| formula | case | method | remark | result |
|---|---|---|---|---|
| clean Si(001) 2×1 | reaction In (adatom) + Si (top layer) → In (top layer) + Si (adatom) (incorporation of an adatom), A = 2.36 nm² per surface cell | RPBE//r2SCAN+rVV10 | not checked against measurements; includes a change in the dimers' buckling and spins; includes a rearrangement of the surface | energy of incorporation, negative when favorable 0.96 eV |
| clean 2×1 Si(001) with all top-layer sites occupied by antimony | reaction P (adatom) + Sb (top layer) → P (top layer) + Sb (adatom) (incorporation of an adatom), A = 2.36 nm² per surface cell | r2SCAN+rVV10 | not checked against measurements; includes a rearrangement of the surface | energy of incorporation, negative when favorable -0.89 eV |
| clean Ge(001) 2×1 | reaction B (adatom) + Ge (top layer) → B (top layer) + Ge (adatom) (incorporation of an adatom), A = 2.56 nm² per surface cell | RPBE//r2SCAN+rVV10 | not checked against measurements; includes a rearrangement of the surface | energy of incorporation, negative when favorable -0.98 eV |
| clean Si(001)-(2×1) under +3.0% biaxial strain | reaction As (adatom) + Si (top layer) → As (top layer) + Si (adatom) (incorporation of an adatom), A = 2.51 nm² per surface cell | HSE06-D3(BJ)//r2SCAN+rVV10 | not checked against measurements; a bare dimer is flat rather than buckled in some state; on this stretched face a flat dimer may be lower | energy of incorporation, negative when favorable -0.30 eV |
| clean Si(001)-(2×1) under +1.5% biaxial strain | reaction Te (adatom) + Si (top layer) → Te (top layer) + Si (adatom) (incorporation of an adatom), A = 2.44 nm² per surface cell | rev-vdW-DF2//r2SCAN+rVV10 | not checked against measurements; includes a change in the dimers' buckling and spins | energy of incorporation, negative when favorable 0.50 eV |
| clean (112̄0) surface of InN | reaction Be (adatom) + In (top layer) → Be (top layer) + In (adatom) (incorporation of an adatom), A = 1.40 nm² per surface cell | RPBE//r2SCAN+rVV10 | not checked against measurements | energy of incorporation, negative when favorable -2.46 eV |
| clean Si(001)-2×1, with its top layer of Sb | reaction Al (adatom) + Sb (top layer) → Al (top layer) + Sb (adatom) (incorporation of an adatom), 2.36 nm² cell | RPBE//r2SCAN+rVV10 | not checked against measurements | incorporation energy (negative if favourable) -0.03 eV |
| clean (101̄0) surface of AlN | reaction Ga (adatom) + Al (top layer) → Ga (top layer) + Al (adatom) (incorporation of an adatom), A = 1.23 nm² per surface cell | rev-vdW-DF2//r2SCAN+rVV10 | not checked against measurements | energy of incorporation, negative when favorable 1.53 eV |
| clean Ge(001) 2×1 | reaction As (adatom) + Ge (top layer) → As (top layer) + Ge (adatom) (incorporation of an adatom), A = 2.56 nm² per surface cell | HSE06-D3(BJ)//r2SCAN+rVV10 | not checked against measurements | energy of incorporation, negative when favorable -0.27 eV |
| clean 2×1 Si(001) with all top-layer sites occupied by arsenic | reaction Ga (adatom) + As (top layer) → Ga (top layer) + As (adatom) (incorporation of an adatom), A = 2.36 nm² per surface cell | RPBE//r2SCAN+rVV10 | not checked against measurements | energy of incorporation, negative when favorable 0.13 eV |
| clean Ge(001) 2×1 | reaction C (adatom) + Ge (top layer) → C (top layer) + Ge (adatom) (incorporation of an adatom), A = 2.56 nm² per surface cell | r2SCAN+rVV10 | not checked against measurements; includes a rearrangement of the surface | energy of incorporation, negative when favorable -0.80 eV |
| pristine InP(110) | reaction Al (adatom) + In (top layer) → Al (top layer) + In (adatom) (incorporation of an adatom), in-plane supercell area of 1.47 nm² | RPBE//r2SCAN+rVV10 | not checked against measurements | incorporation energy (negative if favourable) -1.13 eV |